Calculated properties

optB88-vdW//rev-vdW-DF2 gives the dissociation step Al(CH3CH(CH2)CH3)2Cl(ad) → Al(CH3CH(CH2)CH3)2(ad) + Cl(ad) on the Al-terminated γ-TiAl(110) slab (remark: the same calculation in rev-vdW-DF2 missed its lab check) an activation barrier relative to the adsorbed reactant of 0.19 eV and an E_TS − E(gas-phase reactant) of -1.38 eV.

r²SCAN+rVV10//rev-vdW-DF2 predicts that the loss of one H atom from adsorbed CH2OH to the Ru(10-15) surface, leaving HCHO* and H* (remark: the same calculation in rev-vdW-DF2 missed its lab check) has an activation barrier relative to the adsorbed reactant of 0.66 eV.

RPBE//rev-vdW-DF2 gives bond cleavage in MoO(OH)Cl* yielding Mo(OH)Cl* and O* on the Mo/N-terminated (001) facet of β-phase Mo2N an activation barrier relative to the adsorbed reactant of 1.14 eV.

rev-vdW-DF2 predicts that breakdown of CCN already adsorbed on Al-terminated Al3Ti(110) into CN* and adsorbed C (remark: this method missed its lab check; a much lower path may exist) has an activation barrier relative to the adsorbed reactant of 1.95 eV.